Simulation summary

A Cl atom occupying an O lattice site (Cl_{O}) in zircon (ZrSiO₄) was studied in DD-RSH-CAM, where its distance between Cl and its nearest neighbor Si in the +1 charge state equals 2.05 angstrom, its distance of the Cl atom from the lattice site, charge +1 equals 0.27 angstrom, its distance between Cl and its nearest neighbor Zr in the -1 charge state equals 2.39 angstrom and its distance of the Cl atom from the lattice site, charge -1 equals 0.22 angstrom.
Within r2SCAN, a Cl atom occupying an O lattice site (Cl_{O}) in sinoite (disilicon dinitride oxide) is found to have a distance between Cl and its nearest neighbor Si in the -1 charge state of 2.44 angstrom and a distance of the Cl atom from the lattice site, charge -1 of 1.87 angstrom.
Within HSE06, a Cl atom occupying a C lattice site (Cl_{C}) in 4H-silicon carbide (P6₃mc, no. 186) (on the 2b site with 4 Si neighbours at a mean 1.88 Å) (remark: this charge state isn't settled) is found to have a distance between Cl and its nearest neighbor Si in the +3 charge state of 2.28 angstrom, a distance of the Cl atom from the lattice site, charge +3 of 0.01 angstrom, a distance between Cl and its nearest neighbor Si in the +2 charge state of 2.26 angstrom, a distance of the Cl atom from the lattice site, charge +2 of 0.01 angstrom, a distance between Cl and its nearest neighbor Si in the 0 charge state of 2.22 angstrom and a distance of the Cl atom from the lattice site, charge 0 of 0.02 angstrom.